Computed values

the GaCo$_4$Y$_4$(010) surface in C2/m (6.0 Å thick) was studied in DFT (PBEsol), where its density of states within about 0.2 eV of the Fermi level equals 1.099 states/eV per atom, its spin polarisation near the Fermi level equals -28.41 % and its largest spin moment on one atom equals 0.926 μB.
Within r2SCAN meta-GGA, CoIrFe$_4$Ge$_2$ in P$\bar{4}$m2 is found to have a density of states within about 0.4 eV of the Fermi level of 0.557 states/eV per atom, a spin polarisation near the Fermi level of -27.87 % and a largest spin moment on one atom of 2.938 μB.
Ag$_2$Co$_4$NbTi in P$\bar{4}$m2 was studied in r2SCAN meta-GGA (remark: doubtful), where its lattice constant a equals 3.708 Å and its lattice constant c equals 7.837 Å.
Within r²SCAN+D3(BJ), phosphorus at the selenium position (site 3 of 4) in In$_8$Te$_3$Se$_4$S in P3m1 (1 of 12 replaced) is found to have a substitution energy of 1.76 eV.
Within DFT-LDA, neutral magnesium on the strontium site in ZnMg$_4$Sr in Pmma (simulation box of 48 atoms) is found to have a density of states within about 0.4 eV of the Fermi level of 0.489 states/eV per atom.
Within evGW0@r²SCAN, Cd$_8$S$_6$TeSe in Pm is found to have an onset of strong absorption (10 per μm) of 3.336 eV, a reflectance at 589 nm of 18.57 %, a refractive index at 589 nm of 2.509, an extinction coefficient at 589 nm of 0.103, a refractive index at 193 nm of 2.624 and an extinction coefficient at 193 nm of 1.685.
CuGe$_3$As$_4$ in Pmn2$_1$ was studied in r2SCAN meta-GGA, where its volume equals 22.6 Å³ per atom.
Cu$_4$PdCa$_2$Ge$_3$ in P$\bar{4}$m2 was studied in r²SCAN+SOC, where its density of states within about 0.4 eV of the Fermi level equals 0.383 states/eV per atom.
F1 In1 O3 Se1 in P-1, triclinic was studied in SevenNet-l3i5 (machine-learned potential), where its shear modulus (Hill average) equals 19.55 GPa, its Young's modulus (Hill average) equals 49.01 GPa, its Poisson's ratio (Hill average) equals 0.254, its longitudinal speed of sound in a polycrystal equals 3.534 km/s, its transverse speed of sound in a polycrystal equals 2.030 km/s and its elastic Debye temperature equals 270.9 K.
Within HSE03, rhenium at the niobium position in A15 Nb$_3$Te (1 of 24 replaced) is found to have a density of states within about 0.4 eV of the Fermi level of 0.461 states/eV per atom.
The (010) surface of IrTe5 in C2/m (6.1 Å film) was studied in HSE06 hybrid DFT, where its density of states within about 0.2 eV of the Fermi level equals 0.428 states/eV per atom.
Within r2SCAN meta-GGA, CoRh$_2$IrZr$_4$ in Pm is found to have a mean distance from Ir to its 11 nearest neighbours of 2.872 Å.
the CuPt$_3$Mn(010) surface in Cmcm (9.2 Å thick) was studied in r²SCAN+rVV10 (remark: not the ground state), where its work function equals 5.64 eV.
the PtV$_2$(001) surface in Fmmm (11.7 Å thick) was studied in DFT (PBEsol), where its work function equals 4.97 eV.
Within r²SCAN+rVV10, CrTaP in P31m (remark: doubtful: the cells may be in different spin or electronic states, so their differences needn't come from the stated change) is found to have a largest spin moment on one atom of 0.000 μB.
The (100) surface of Pd3Bi in Pmma (11.7 Å film) was studied in HSE06 hybrid DFT, where its calculated band gap equals 0.00 eV.
Within HSE06 hybrid DFT, a (010)-oriented film of Ag$_3$Pt (around 8 Å thick, {110} surface in the parent cubic setting, substitutional Au on the outermost Ag sites) is found to have a calculated band gap of 0.00 eV.
Within TM, Ga$_3$CuPd$_4$Y$_2$ in C222 is found to have a density of states within about 0.4 eV of the Fermi level of 0.526 states/eV per atom.
Within rVV10, HfSbSe$_4$ in C2/m is found to have a density of states within about 0.2 eV of the Fermi level of 0.458 states/eV per atom, a shear modulus (Hill average) of 15.80 GPa, a Young's modulus (Hill average) of 41.20 GPa and a Poisson's ratio (Hill average) of 0.304.
ZnPt$_2$MgBa in I$\bar{4}$m2 was studied in GAM, where its density of states within about 0.4 eV of the Fermi level equals 0.354 states/eV per atom.
Within HSE06 hybrid DFT, a neutral nitrogen-site vacancy (site 3 of 5) in GaIn$_4$N$_5$ in R3m (simulation box of 30 atoms) is found to have a calculated gap between filled and empty levels of 0.000 eV.
A neutral barium-site vacancy (site 1 of 2) in MoY$_2$Ba$_3$O$_9$ in P$\bar{3}$m1 (30-atom cell, chemical potentials of the pure elements) was studied in vdW-DF-cx (remark: doubtful: it includes the strain energy of another functional's geometry), where its formation energy equals 9.29 eV.
Bismuth at the silicon position (site 2 of 2) in coesite (silica) (1 of 8 replaced) was studied in DFT-LDA (remark: doubtful: it includes the strain energy of another functional's geometry), where its substitution energy equals 7.74 eV.
Within MN12-SX, Zr substituting for Te (6-fold site) in beta-As2Te3 in R-3m (1 in 21) (remark: doubtful: the k-points may have missed a band edge, or a crossing of bands) is found to have a calculated widest gap near the Fermi level of 0.580 eV and a calculated gap between filled and empty levels of 0.580 eV. Measurements on undoped As2Te3 (amorphous) find an optical gap of 0.83 eV (298 K, Tauc gap).
Neutral palladium on the bismuth site in BiPd$_3$Ca$_2$ in R$\bar{3}$m (24-atom cell, chemical potentials of the pure elements) was studied in PET-OMat-S (machine-learned potential), where its formation energy equals -0.47 eV.
Within N12, TaRuCu2 in I4/mmm is found to have a density of states within about 0.2 eV of the Fermi level of 0.398 states/eV per atom and a mean Fermi velocity of 4.480 10⁵ m/s.
PtIrYSi$_2$ in P4/nmm was studied in OFR2, where its density of states within about 0.2 eV of the Fermi level equals 0.309 states/eV per atom.
the Ni$_2$CoSr(11$\bar{2}$0) surface in R$\bar{3}$m (6.0 Å thick) was studied in DFT-LDA, where its work function equals 3.36 eV.
Within DFT-LDA, the VMgO$_3$(110) surface in Cmcm (4.7 Å thick) (remark: doubtful: it includes the strain energy of another functional's geometry) is found to have a surface energy of 1.48 J/m².
Co$_3$Fe$_2$Sb$_4$ in Cm was studied in SOGGA, where its net magnetic moment equals 0.45 μB per atom.
Lanthanum at the barium position in Pt$_4$BaSi$_4$ in I4/m (1 of 4 replaced) was studied in HSE06 hybrid DFT, where its density of states within about 0.4 eV of the Fermi level equals 0.243 states/eV per atom.
Within PBEsol+SOC, HgPd$_4$La in F$\bar{4}$3m is found to have a density of states within about 0.4 eV of the Fermi level of 0.439 states/eV per atom.